Simulation summary

formula, symmetry, system, method, remark, ¹⁸³W hyperfine tensor principal value of smallest magnitude [MHz], tungsten-183 principal hyperfine parameter (middle by magnitude) [MHz], largest-magnitude principal value of the ¹⁸³W hyperfine tensor [MHz]
monoclinic HfO2, No. 14, "interstitial tungsten atom (W_{i}), charge -3, spin 1/2, about C1 symmetry, nucleus: W with 4 O at 2.09 to 2.23 Å and 6 Hf at 2.57 to 2.75 Å, part of the defect and with the most spin", HSE, "transition-metal guests' couplings missed their lab check; this charge is never the stable one; much of the isotropic part may be the PAW potential's error; the PAW potential made test molecules' isotropic parts too large; the orbital term is left out, and may be large; the isotropic part lacks core polarization; in a test radical the isotropic part was over 25% off the all-electron value", 330, 352, 413